Pb2ZrTiO6 (I4mm, #107); DFT (PBEsol); lattice constant a: 5.669 Å; lattice constant c: 8.297 Å; density: 8.090 g/cm³; mean distance to the nearest neighbour: 2.051 Å; shortest distance from Ti to its first shell of neighbours: 1.827 Å; longest distance from Ti to its first shell of neighbours: 2.185 Å